DFT results

CsPa2S6 (Immm); r2SCAN+rVV10; density ρ 5.71 g/cm^3; energy relative to competing phases 97 meV per atom; E_coh per atom 5.28 eV/atom; DOS at the Fermi level 0.48 per eV per atom
trigonal K2GeF6, gap: G0W0; the Bethe-Salpeter equation (on r2SCAN's bands); BSE-calculated electron–hole binding energy of the lowest-lying spin-singlet exciton 2.671 eV; energy of the first bright exciton relative to the lowest singlet exciton 644 meV; E(first non-dark singlet) − E(S_1) 644 meV; total oscillator strength density of the lowest-lying bright exciton 1.63 per nm³; oscillator strength of the first bright exciton along its strongest polarization direction 4.9 per nm³; singlet–triplet energy gap ΔE_ST 339.9 meV
Ga2Al5Ge3Sb6 (Imm2); PBEsol, at 300 K with vibrations; atomic volume at 300 K with phonon contributions (PBEsol) 27.67 Å3/atom
LaCu2Ge2 (I4/mmm, tetragonal); phonons alone in PBEsol, at 300 K; electronic mean free path ℓ at T = 300 K 11.7 nm